Calculated properties

PBE+D3(BJ) run on Cs3Cl2Br in Immm finished: computed energy gap = 4.5 eV